LDA gives Ir2Cu3 (space group R-3m) (remark: doubtful: it includes the strain energy of another functional's geometry) an energy of formation of 0.1 eV/atom. mBEEF gives CoPt₃ (space group R-3m) (remark: doubtful: it includes the strain energy of another functional's geometry) an energy of formation of -0.1 eV/atom. r2SCAN+D3(BJ) predicts that monazite-type AsLaO₄ (remark: doubtful: it includes the strain energy of another functional's geometry) has an energy of formation of -2.6 eV/atom. In the lab, it shows a formation enthalpy of -1556.9 kJ/mol (298 K). r²SCAN predicts that ZrNbCN (space group P3m1) has an energy of formation of -1.2 eV/atom. GGA-PBEsol predicts that MoTa₂Ti (space group Immm) has an energy of formation of -0.1 eV/atom. LDA gives HfS₂SnTe₂ (space group P2/m) (remark: doubtful: it includes the strain energy of another functional's geometry) an energy of formation of -0.7 eV/atom. GGA-PBEsol gives AgCuS₂SeSn (space group P2₁) an energy of formation of -0.3 eV/atom. LDA gives AgAlHg₂Te₄ (space group I-42m) an energy of formation of -0.2 eV/atom.